r²SCAN+SOC run on ThAl4C4 (I4/m), neutral Th-on-Al antisite, 27-atom cell, from the pure elements (remark: doubtful: it includes the strain energy of another functional's geometry) finished: E_form = 2.5 eV
DFT (PBE) run on ordered Ge₀.₅Si₀.₅O₂ (C222₁), neutral antisite Si on the Ge sublattice (Si_Ge), 24-atom supercell, referenced to the pure elements finished: E_form = -3.7 eV
LAK run on W₂SSeTe₂ (P3m1), neutral interstitial H atom (Hᵢ), 24-atom supercell, referenced to the pure elements (remark: doubtful: it includes the strain energy of another functional's geometry) finished: E_form = 1.5 eV
DFT-LDA run on Ga₃PO₇ (R3m), neutral vacant O site (Vac_O) (1-fold site), 33-atom supercell, referenced to the pure elements finished: E_form = 5.3 eV